According to DFT (PBEsol), Mo substituting for Nb in A15 Nb3Al (Pm-3n) (1 in 24) has an electronic DOS in a window of about ±0.4 eV centered on the Fermi energy of 1.243 states/eV per atom.